DFT results

With transition-state theory on optB88-vdW//r2SCAN+rVV10, we obtain for the reaction Si-H* + MoCl5 → Si-Cl* + MoHCl4 on α-cristobalite SiO2(101) with 4.9 Si-H per nm² (1.63 nm² cell, gas at 10 Pa) (remark: r2SCAN+rVV10 missed its lab check on sticking probabilities) a log10 of the site-normalised net rate (s⁻¹) at 150 °C, parallel reactions not considered of -5.1, a log10 of the site-normalised net rate (s⁻¹) at 250 °C, parallel reactions not considered of -4.3, a log10 of the site-normalised net rate (s⁻¹) at 350 °C, parallel reactions not considered of -3.8 and a log10 of the site-normalised net rate (s⁻¹) at 450 °C, parallel reactions not considered of -3.3.